substitutionally V-doped HfS<sub>2</sub> (P-3m1, 4.17% of Hf sites, 6.2×10²⁰ cm⁻³), bulk, neutral dopants in a periodic supercell, pristine r2SCAN+rVV10 lattice constants, -3m site symmetry | r2SCAN+rVV10 (remark: not checked against measurements) | mean nearest-neighbor distance of V 2.431 Å | displacement of V from the lattice site 0.00 Å | magnetic moment per dopant 1 μB | mean nearest-neighbor distance of the replaced atom in the undoped host 2.539 Å
V-substituted InGaZnO<sub>4</sub> (R3m, 11.1% of the Zn sublattice, 1.4×10²¹ cm⁻³), layered host with Ga and Zn in separate planes, neutral periodic dopants, undoped r2SCAN lattice kept, Wyckoff site symmetry m | DFT (r2SCAN) (remark: not checked against measurements; the cell's shape limits the site symmetry) | mean nearest-neighbor distance of V 1.992 Å | shortest nearest-neighbor distance of V 1.922 Å | longest nearest-neighbor distance of V 2.200 Å | displacement of V from the lattice site 0.14 Å | mean nearest-neighbor distance of the replaced atom in the undoped host 1.987 Å